We ran GGA-PBEsol on CdHgZn2S4 in R3m and found that its formation energy is -0.57 eV/atom. When Hf3ZrS4Se4 in P3m1 is calculated with PBE+D3(BJ), the formation energy is -1.52 eV/atom. When Sn3SiS8 in C2 is calculated with revPBE, the theoretical band gap is 1.98 eV. When the (001) surface of VCr2O6 in P42/mnm (4.3 Å film) is calculated with RPBE, the largest spin moment on one atom is 2.080 μB. When a neutral H interstitial in HfTiSi2 in Pmc21 (32-atom cell) is calculated with GGA-PBE, the density of states within about 0.4 eV of the Fermi level is 0.347 states/eV per atom. When a neutral lead vacancy in PbGe in F-43m (32-site supercell) is calculated with GGA-PBEsol (remark: doubtful), the density of states within about 0.4 eV of the Fermi level is 0.406 states/eV per atom. When HfZrSi2(100) in P21/m (15.9-Å-thick slab) is calculated with optB88-vdW, the density of states within about 0.2 eV of the Fermi level is 0.471 states/eV per atom. We ran GW (G0W0 from PBE) on Li3NbS4 in P-43m and found that its theoretical band gap is 5.07 eV. When SrFe2O3(100) in Cmmm (5.8-Å-thick slab) is calculated with revPBE, the work function is 2.60 eV. When Ti3Mo4 in C2/m is calculated with EAM (force field), the volume is 16.4 Å³/atom. When Si2GeO6 in C222 is calculated with WC (remark: doubtful: the cell and its end members may not have kept one structure), the energy of mixing from SiO2 and GeO2 in the P6222 structure is 9.688 meV/atom. When CuAu-ordered Ga2AsP in P-4m2 is calculated with GFN1-xTB (tight binding), the volume is 23.2 Å³/atom. When a film with its surfaces parallel to the (10-10) planes of K2RhF6 (around 10 angstroms thick, outermost potassium swapped out for cesium) is calculated with GGA-PBEsol, the density of states within about 0.2 eV of the Fermi level is 0.817 states/eV per atom, the spin polarisation near the Fermi level is -98.01 % and the largest spin moment on one atom is 0.526 μB. When the (110) surface of InAlP2 in Pmc21 (10.4 Å film) is calculated with r²SCAN, the ionization energy is 5.65 eV. We ran PBE0@PBE on In2AlAs3(100) in I-4m2 (8.5-Å-thick slab) and found that its theoretical band gap is 2.21 eV. We ran PBE+D3(BJ) on iodine replacing selenium (next to 1 Pt and 2 Sn) in Sn3PtS6Se2 in P1 (1 out of 4) and found that its substitution energy is 0.31 eV. We ran vdW-DF-C09 on F substituting for S in rock-salt SrS in Fm-3m (1 in 16) and found that its theoretical widest gap near the Fermi level is 2.553 eV and its theoretical gap between filled and empty levels is 0.000 eV. In experiments on undoped SrS (Fm-3m), the band gap is 4.1 eV (298 K). When Ga2AlP3(11-20) in P3m1 (5.8-Å-thick slab) is calculated with WC, the ionization energy is 5.41 eV. When CoNiSi2(100) in Pmn21 (9.4-Å-thick slab) is calculated with GGA-PBEsol, the surface energy is 2.32 J/m2. When tetragonal ZrO2(100) (9.1-Å-thick slab) is calculated with HSE06, the electron affinity is 1.71 eV. Experimentally, ZrO2 (phase not stated) has an electron affinity of 2.5 eV. When TaNbAs2P2 in Cm is calculated with GGA-PBEsol, the density is 8.073 g/cm³, the mean distance to the nearest neighbour is 2.514 Å, the lattice constant a is 9.097 Å, the lattice constant b is 3.310 Å, the lattice constant c is 13.37 Å and the β of the conventional cell is 96.95 °. We ran LDA on fcc Ru(001) (13.2-Å-thick slab) and found that its work function is 4.98 eV. Experiment gives Ru (P63/mmc) a work function of 5.52 eV ((001) face, macroscopic work function). When MgScGe2(010) in Amm2 (6.1-Å-thick slab) is calculated with GGA-PBE, the work function is 3.63 eV. When a sheet of Sn2PtS2Se4 in Cm (1 layer) is calculated with GGA-PBE, the ionization energy is 5.69 eV.